According to r2SCAN, AlCu4Y5 [#123] has a volume per atom of 21.3 Å³/atom.
According to r2SCAN, RuYGe2 [#11] has a λ_dip (reflectance) of 410 nm and a reflectivity at the bottom of the spectral dip of 40 %.
According to r2SCAN+rVV10, C6H6CuN8O4 [#14] has a formation energy relative to the convex hull of 303 meV atom⁻¹, a cohesive energy (E_coh) of 4.77 eV per atom and a theoretical density of 2.14 g cm⁻³.
At the r2SCAN level, RhNi7Fe4 [#2] shows a shear elastic modulus of 84.6 GPa, a tensile modulus of 222 GPa, a Poisson's ratio σ of 0.31, a theoretical density of 8.99 g cm⁻³, an inverse volume compressibility of 199 GPa and a universal anisotropy index A^U of 1.3.
At the r2SCAN level, NiRhAu2 [P4mm] shows a NN Ni–Rh separation of 2.51 Å, a NN Ni–Au separation of 2.69 Å and a shortest Au–Au bond length of 2.80 Å.
According to r2SCAN, MgMnGa2 [P4/mmm] has a Mn 3d PDOS at EF (states/eV/Mn atom) of 0.37, a Ga 4s PDOS at EF (states/eV/Ga atom) of 0.046 and a Ga 4p PDOS at EF (states/eV/Ga atom) of 0.21.
At the r2SCAN+U level, NiZn2AsO6 [#15] shows an n-type DOS effective mass of 5.4 m_e, a Nc at 300 K of 3.1e+20 per cm³, an energy separation to the next conduction band of the same spin of 0.00 eV, a hole effective mass of 8.3 m_e, a valence band DOS mass of 9.5 m_e and an effective DOS Nv (T = 300 K) of 7.4e+20 per cm³.
According to r2SCAN, Pd2Cm2O7 [Fd-3m] has a total magnetization of 0.00 μB per formula unit.